First-principles data

We ran RPBE on a 4-atom W cluster on the clean TiSi₂ (C54) (001) surface (putative global minimum, unreacted with the surface) (remark: the same calculation in r2SCAN+rVV10 missed its lab check; rests on an intact structure that is metastable against reacting with the surface; the thin slab distorts; the surface is metastable, as it has a lower form) and found that its cluster binding energy per atom vs. separated adatoms on the surface (positive = bound) is 1.28 eV, its energy cost of splitting off one atom as an isolated adatom is 2.08 eV, its energy per atom above the bulk-metal reference is 1.62 eV, its energy released per atom on forming the adsorbed cluster from free gas-phase atoms (positive if exothermic) is 6.03 eV and its energy cost of dividing into two surface-bound clusters with 2 and 2 atoms is 2.58 eV.
When Sb_6 adsorbed on pristine β-Si₃N₄(0001) (putative global minimum, unreacted with the surface) is calculated with GGA-PBEsol (remark: the same calculation in r2SCAN+rVV10 missed its lab check; a larger cell may hold a lower, longer shape; the surface is metastable, as it has a lower form; the flat form isn't level), the cluster binding energy per atom vs. separated adatoms on the surface (positive = bound) is 0.58 eV, the energy cost of splitting off one atom as an isolated adatom is 0.38 eV, the energy released per atom on forming the adsorbed cluster from free gas-phase atoms (positive if exothermic) is 3.89 eV and the energy cost of dividing into two surface-bound clusters with 4 and 2 atoms is -1.47 eV.